Calculated properties

We ran r²SCAN on OScY$_{3}$ (space group #221) and found that its modulus of rigidity (G) is 38 GPa and its Young's modulus is 95 GPa.

When rhombohedral Bi$_{2}$Se$_{3}$(0001)/tetragonal InPS$_{4}$(100) is calculated with r2SCAN+rVV10, the work of separation is 0.160 J/m2, the minimum atom–atom distance between film and substrate is 3.38 Å and the interface dipole potential is -0.0510 eV.

When tetragonal In(110)/monoclinic Ta$_{2}$Se$_{3}$(10$\bar{1}$), coincidence cell 2 is calculated with r2SCAN+rVV10, the work of separation is 0.574 J/m2, the minimum atom–atom distance between film and substrate is 3.08 Å and the contact potential difference is -0.583 eV.

We ran r2SCAN+rVV10 with HSE06 band edges on orthorhombic CuSbS$_{2}$(001) covered by cubic Pd(111) (remark: this method failed a lab check: a barrier's change between two metals on one substrate) and found that its n-type SBH is 0.716 eV and its p-type SBH is 0.924 eV.

When AlC$_{3}$Nb$_{4}$ (space group #194) is calculated with r²SCAN, the formation energy per atom is -0.65 eV per atom.

When Pnnm PtO2(110) on I-42m Cu2CdSnTe4(001) is calculated with r2SCAN+rVV10 with HSE06 band edges, the valence band lineup (PtO$_{2}$ measured from Cu$_{2}$CdSnTe$_{4}$) is -0.910 eV and the conduction band lineup (PtO$_{2}$ measured from Cu$_{2}$CdSnTe$_{4}$) is 0.691 eV.

We ran HSE06 with r2SCAN's spin-orbit shift on the 2D heterostructure BiOCl/BiTeCl and found that its calculated band gap E$_{g}$ of BiTeCl is 1.54 eV and its calculated band gap E$_{g}$ of BiOCl is 3.51 eV.

When monolayer phosphorene on Zr(0001) is calculated with r2SCAN+rVV10 with HSE06 band edges (remark: the sheet didn't stay whole; this method failed a lab check: a barrier's change between two contacts, against spectra), the n-type SBH is 0.849 eV and the p-type SBH is 0.668 eV.

We ran GGA-PBEsol on O$_{6}$Sc$_{3}$Y (space group #206) and found that its compression modulus is 173 GPa.

We ran r²SCAN on a (0001)-oriented surface of AlNiZr (space group #189) (nonmagnetic calculation) and found that its γ$_{surf}$ is 2.17 J/m2.

When P-3m1 MgBe2N2(0001) on F-43m InSb(111)B, fit 2 is calculated with r2SCAN+rVV10 with HSE06 band edges, the valence band lineup (MgBe$_{2}$N$_{2}$ measured from InSb) is -1.83 eV and the conduction band lineup (MgBe$_{2}$N$_{2}$ measured from InSb) is 3.51 eV.

When the Zn$_{0.3125}$Cd$_{0.6875}$Se/Cd$_{0.3125}$Mg$_{0.6875}$Se interface on Zn$_{0.25}$Cd$_{0.75}$Se(001) is calculated with HSE06 with spin–orbit coupling, the conduction band lineup (Cd$_{0.3125}$Mg$_{0.6875}$Se measured from Zn$_{0.3125}$Cd$_{0.6875}$Se) is 0.628 eV, the valence band lineup (Zn$_{0.3125}$Cd$_{0.6875}$Se measured from Cd$_{0.3125}$Mg$_{0.6875}$Se) is 0.517 eV, the calculated band gap E$_{g}$ of Zn$_{0.3125}$Cd$_{0.6875}$Se is 1.56 eV and the calculated band gap E$_{g}$ of Cd$_{0.3125}$Mg$_{0.6875}$Se is 2.70 eV.